Calculated properties

r2SCAN+U run on RbMgMoF6 in Imma finished: Curie temperature (Tc) = 0.52 K, mean-field ordering temperature = 1.3 K, Curie-Weiss temperature θCW = 1.3 K, total magnon bandwidth W_mag = 0.43 meV, Dsw = 0.39 meV Å², Aex = 0.00 pJ/m
r2SCAN meta-GGA run on Ca3CuIrO6 in C2/c finished: stiffness matrix element C44 = 50.1 GPa, stiffness matrix element C55 = 67.0 GPa, stiffness matrix element C66 = 54.1 GPa, stiffness matrix element C15 = 13.8 GPa, stiffness matrix element C25 = -2.9 GPa, stiffness matrix element C35 = -6.7 GPa
r2SCAN meta-GGA run on Sr₂Ru₂Ga₃ in No. 12 finished: resistivity–mean free path product along the worst axis = 41.3 ×10⁻¹⁶ Ω m²
r2SCAN meta-GGA run on Cr2FePt9 in P4/mmm finished: Cr-projected spin moment magnitude from a calculation with spin-orbit coupling = 3.13 μ_B, Fe-projected spin moment magnitude from a calculation with spin-orbit coupling = 3.58 μ_B, spin contribution to the total magnetic moment with SOC = 11.19 μB per formula unit
r2SCAN+SOC run on Na₃LiHf₂O₆ in No. 12 finished: valence-band spin splitting = 0.00 meV, α (VB spin splitting) = 0.00 eV Å, conduction-band spin splitting = 0.00 meV, SOC-induced spin-splitting parameter α (conduction band) = 0.00 eV Å
r2SCAN+rVV10 run on Pb₂HgCl₆ in No. 58 finished: nearest-neighbour Hg–Cl distance = 2.61 Å, nearest-neighbour Pb–Cl distance = 2.84 Å
r2SCAN meta-GGA run on CrFe₄Rh in No. 216 finished: net spin moment = 1.28 μ_B/atom
r2SCAN meta-GGA run on FePt₉Al₂ in No. 123 finished: iron 3d density of states at the Fermi energy per eV per iron atom = 0.26, platinum 5d density of states at the Fermi energy per eV per platinum atom = 0.77, aluminum 3p density of states at the Fermi energy per eV per aluminum atom = 0.094
r2SCAN+U+rVV10 run on NiSO₃·6H₂O in No. 146 finished: average spin moment ms per Ni site including the moments it induces = 2 μ_B
r2SCAN+U run on Ba₂NiTe₃O₁₂ in No. 166 finished: Ni-projected spin moment magnitude from a calculation with spin-orbit coupling = 1.70 μ_B
r2SCAN meta-GGA run on BaHg₂F₈ in No. 97 finished: mean Bader basin volume V_Bader of Ba = 24.9 Å³, mean Bader basin volume V_Bader of Hg = 16.7 Å³, mean Bader basin volume V_Bader of F = 15.7 Å³
r2SCAN+U run on SrNi(PO₄)₂ in No. 12 finished: theoretical minimum vertical gap between the valence and conduction bands = 1.21 eV
r2SCAN+U+rVV10 run on NH₄Ti(C₂O₄)₂·2H₂O in No. 181 finished: net spin moment = 0.00 μ_B/atom
r2SCAN+rVV10 run on RbPdTe in No. 12 finished: mean net atomic charge of Rb from Bader analysis = 0.78 e, mean net atomic charge of Pd from Bader analysis = -0.29 e, mean net atomic charge of Te from Bader analysis = -0.48 e
r2SCAN meta-GGA run on MgAg2ZnGa in P3m1 finished: mean net atomic charge of Mg from Bader analysis = 1.57 e, mean net atomic charge of Ag from Bader analysis = -0.90 e, mean net atomic charge of Zn from Bader analysis = 0.18 e, mean net atomic charge of Ga from Bader analysis = 0.06 e
r2SCAN meta-GGA run on Sr2Mg3Ir2 in C2/m (remark: metallic, and in good metals electrons carry most of the heat) finished: K/G = 2.05, longitudinal elastic wave velocity (vl) = 3.78 km/s, sound velocity vT (shear mode) = 2.06 km/s, Debye sound velocity vD = 2.30 km/s, characteristic Debye temperature Θ = 238 K, minimum lattice thermal conductivity = 0.53 W/(m·K)